First-principles data

r²SCAN run on NiPt3Al2 (Cmmm) finished: resistivity times mean free path along worst axis = 22.4 ×10⁻¹⁶ Ω m²
r²SCAN run on barium gadolinium tantalum oxide (C2/m) finished: sizes of spin moments (with spin-orbit coupling, Gd) = 6.81 μB, net spin moment (with spin-orbit coupling) = 6.97 μB per formula unit
r²SCAN run on TmCo2B2C (I4/mmm) finished: field gradient Vzz (Co) = 3.79 ×10²¹ V/m², field gradient's asymmetry (Co) = 0.00, quadrupole coupling size (Co) = 38.5 MHz, highest NQR line (Co) = 8.24 MHz, field gradient Vzz (B) = -1.14 ×10²¹ V/m², field gradient's asymmetry (B) = 0.00
r²SCAN run on Zr7Co2Pt2 (Imm2) finished: permittivity at 633 nm (ε1) = -3.0, permittivity at 633 nm (ε2) = 22
r²SCAN run on Ta3Mo13 (Amm2) finished: mean Bader charge (Ta) = 0.52 e, mean Bader charge (Mo) = -0.12 e
r2SCAN+U run on Sr3CoO5 (I4/mcm) finished: electron mass (in the ab plane) = 41 m_e
r2SCAN+rVV10 run on 2H-TaSe2 (P63/mmc) finished: nearest neighbours (Ta–Se) = 2.60 Å
r²SCAN run on Ca2RhPd3Sb4 (P-4m2) finished: plasma frequency = 3.89 eV, rms Fermi velocity = 4.90 ×10⁵ m/s, resistivity times mean free path = 17.3 ×10⁻¹⁶ Ω m², lowest plasma frequency = 2.27 eV, highest plasma frequency = 4.49 eV, resistivity times mean free path along best axis = 13.2 ×10⁻¹⁶ Ω m²